Simulation summary

delafossite ScCuO2 [R-3m] (+0.75% shear strain between [11-20] and [1-100]) was studied in GGA-PBEsol, where its average nearest-neighbor distance equals 1.890 Å, its shortest center-to-vertex distance in the O coordination polyhedron equals 1.817 Å and its distance from O to its farthest first-shell neighbor equals 1.817 Å.
zinc-blende AlP [F-43m] was studied in PBE+D3, where its calculated minimum direct energy gap equals 3.227 eV. As measured, it has a smallest direct gap of 3.63 eV (zincblende, 4 K, optical).
Within rVV10, Ga2AlBN4 [Cm] (at 6 GPa) (remark: doubtful) is found to have a hole conductivity effective mass (directional harmonic mean) of 1.136 mₑ.
rock-salt manganese selenide was studied in PBE+U (remark: not the ground state), where its maximum atom-resolved spin moment equals 4.441 μ_B.
Within r²SCAN, SnInLiO₄ [Pmc2₁, #26] is found to have a CBM effective mass of 0.30 mₑ.
CdPb₂As₂ [Cmc2₁, #36] (under +3% shear between [100] and [001]) was studied in rev-vdW-DF2 (remark: doubtful), where its CBM effective mass equals 0.34 mₑ.
AlN (aluminum nitride) was studied in LDA, where its calculated band gap equals 4.07 eV. When it is measured, the band gap is 6.02 eV (wurtzite, 298 K).
Within GGA-PBE, rutile tin dioxide (-1.2% isotropic strain within the (110) plane) is found to have a lattice strain Δd/d0 of the (110) planes of 0.434 %.